Simulation summary

ordered Sn$_{0.25}$Si$_{0.75}$ (P-4m2), (110) biaxial strain, ε = +2% | r2SCAN meta-GGA | lowest optical phonon at the zone centre (negative if imaginary): 113.3 cm⁻¹
CaNb$_{2}$O$_{6}$ (R3), lattice parameters set to PbNb$_{2}$O$_{6}$ values | GGA-PBEsol | mean electron effective mass: 2.79 electron masses
GeSb$_{2}$Se$_{4}$ (I-4m2) | PBE+SOC (remark: doubtful: it includes the strain energy of another functional's geometry) | formation energy: -0.14 eV per atom
ordered Cs$_{0.5}$Rb$_{0.5}$Cl (P4/mmm) | SevenNet-l3i5+D3(BJ) (machine-learned potential) | shear modulus (Hill average): 10.48 GPa | Young's modulus (Hill average): 26.44 GPa | elastic constant C11: 31.48 GPa | elastic constant C12: 15.27 GPa | elastic constant C13: 8.29 GPa | elastic constant C33: 39.09 GPa
ordered RuGe$_{0.5}$Si$_{0.5}$ (P4/mmm), (110) biaxial strain, ε = -2% | r2SCAN meta-GGA | strain normal to the (110) plane: 2.042 %
ordered Sn$_{0.125}$Si$_{0.875}$ (Cm) | PBE0@PBE | theoretical smallest direct gap: 1.575 eV
BiI (Fm-3m) | LDA (VWN) (remark: doubtful: it includes the strain energy of another functional's geometry) | energy relative to the C2/m structure: 502.9 meV/atom
AuSbAsI (R3m) | AM05 | theoretical band gap: 0.00 eV
ordered Ta$_{0.5}$Nb$_{0.5}$N (P3m1) | PET-MAD-S 1.6 (machine-learned potential) | bulk modulus: 239 GPa
NaCl-type ZrAs | SevenNet-l3i5 (machine-learned potential) (remark: without LO-TO splitting) | highest zone-center phonon frequency: 190 cm⁻¹
LaYN2 (P-1) | PET-OMAD-S (machine-learned potential) | energy relative to the C2/m order: 14.70 meV/atom
Zr$_{5}$C$_{2}$N$_{3}$ (C2/m), +1.5% axial strain in the [100] direction | DFT-LDA | density of states within about 0.2 eV of the Fermi level: 0.285 states/eV per atom